First-principles data

r2SCAN run on F8SrY2 in C2/m, monoclinic, uniaxial [001] strain of -0.5% finished: longest Sr bond length in the first coordination shell = 2.842 Å, mean transverse strain ε_trans = 0.104 %
HSE06 run on PdMnO2 in R-3m finished: magnetic moment = 1.00 μB/atom
MACE-MPA-0 (machine-learned potential) run on Br6CsPbSb in P312, trigonal finished: compression modulus = 8 GPa
r2SCAN run on Heusler Co2GeMn, uniaxial [111] strain of +1.6% finished: lowest zone-centre optic mode frequency (negative when imaginary) = 206.8 cm^-1
r2SCAN+SOC run on GeHfS2 in R-3m, rhombohedral finished: cell volume per atom = 22.2 Å^3/atom
HSE06 run on AlN in F-43m, cubic, 3 GPa finished: calculated energy gap = 4.65 eV; vs lab value: AlN (zinc blende, F-43m) at ambient pressure: band gap 5.34 eV (indirect)
PET-OMAD-S (machine-learned potential) run on Al7P4As3 in R3m finished: polycrystalline shear modulus in the Voigt-Reuss-Hill approximation = 38.99 GPa, Hill-averaged Young's modulus = 100.1 GPa, C11 = 138.2 GPa, C12 = 52.35 GPa, C13 = 42.03 GPa, C33 = 144.4 GPa
PBEsol run on LaAu2AgGa2 in P-3m1 finished: compression modulus = 100 GPa
PBEsol run on Rh5CuAl4 in P4/mmm finished: formation energy per atom = -0.88 eV atom⁻¹
PBEsol run on Sr2RuAuSi2 in P-4m2 finished: intrinsic resistivity at 300 K = 30.5 uOhm cm
r2SCAN run on Cs2KRhF6 in Fm-3m finished: unit-cell edge length a = 9.062 Å, volumetric mass density = 4.658 g cm⁻³, ⟨d_NN⟩ = 2.290 Å; vs lab value: a = 9.049 Å (elpasolite, powder), density 4.59 g/cm³ (elpasolite, powder)
PBEsol run on BrCl3K2O2Os in Fmm2, orthorhombic finished: orientationally averaged electronic relative permittivity ε_r,∞ = 3.177, long-wavelength refractive index n_∞ averaged over polarisation directions = 1.782
LAK run on HfSe in I41md, tetragonal finished: cell volume per atom = 19.8 Å^3/atom
MACE-MPA-0 (machine-learned potential) run on BaGe3Pd in I4mm, tetragonal, 2 GPa finished: cell volume per atom = 21.9 Å^3/atom
LDA run on GeO4Ti in Pmc21, orthorhombic finished: calculated energy gap = 2.56 eV
PBEsol run on CsRbNa2ZrTiO6 in Amm2 finished: orientationally averaged electronic relative permittivity ε_r,∞ = 3.422, long-wavelength refractive index n_∞ averaged over polarisation directions = 1.850